Calculated properties

- K2NaRhF6 [Cc]: HSE calculated band gap 4.6 eV
- UAlB4 [Cmmm]: r²SCAN magnetic moment 0.0 μB per atom
- Li2ReO3 [P4/mmm]: r²SCAN formation energy -1.7 eV per atom
- LaBC2N2 [C2/m]: r²SCAN formation energy -0.3 eV per atom